Calculated properties

HSE run on a regular C-C bond with added S near the interface of SiO2 on the polar faces of 4H-SiC (model 4), 1.1 Å into the 4H-SiC from interface 1, the Si face, (0001), of 4H-SiC against SiO2 (remark: one site in one model; this method missed its lab check) finished: Fermi-contact term A_iso for S-33, atom of highest spin density, q = -1 = 54.2 MHz